Ba2FePbO6 in Fm-3m by PBEsol (remark: not the ground state) => density of states within about 0.2 eV of the Fermi level 0.124 states/eV per atom, spin polarisation near the Fermi level -31.86 %, shear modulus (Hill average) 72.05 GPa, Young's modulus (Hill average) 183.5 GPa, largest spin moment on one atom 2.574 μB, Poisson's ratio (Hill average) 0.274
Hf2MnCo3 intermetallic in R-3m, biaxial ε∥ = -0.5%, (0001) plane by OFR2 => density of states within about 0.2 eV of the Fermi level 1.117 states/eV per atom, spin polarisation near the Fermi level -4.01 %, largest spin moment on one atom 2.274 μB
gallium aluminum phosphide (Ga4AlP5) in R3m, biaxial ε∥ = +2.4%, (0001) plane by HSE06 => computed smallest direct gap 2.107 eV
thallium lead selenide (Tl2PbSe3) in C2/m by PET-OMAD-S (machine-learned potential) => volume 27 Å³/atom
Fe6Cu3PdIr2 intermetallic in P4/mmm by PBEsol+DMFT => largest lasting moment of a d shell in the paramagnet 2.530 μB, largest instantaneous moment of a d shell 2.758 μB
CdSnBr6 in R-3 by r2SCAN => formation energy -0.9 eV/atom
tin arsenide (Sn3As4) in P-43m, pressure: 1 GPa by r2SCAN => computed smallest direct gap 0.941 eV
calcium lanthanum rhodium oxide (CaLa2RhO6) in R-3 by MACE-MPA-0 (machine-learned potential) => bulk modulus 105 GPa
lithium cobalt nitride (Li4CoN2) in Immm by HSE06 => magnetic moment 0.4 μB/atom
Co2PtCu intermetallic in Pmmm by SOGGA => orbital moment of the most magnetic element 0.080 μB
copper cadmium gallium sulfide (CuCd2GaS4) in I-42m, [001] axis strained uniaxially by -1.5% by HSE06 => mean transverse strain 0.606 %
Ba2GeTe3 in P-3m1 by HSE06 => elastic constant C33 53.20 GPa, elastic constant C44 30.74 GPa, Poisson's ratio (Hill average) 0.262, longitudinal speed of sound in a polycrystal 3.431 km/s, transverse speed of sound in a polycrystal 1.949 km/s, elastic Debye temperature 192.6 K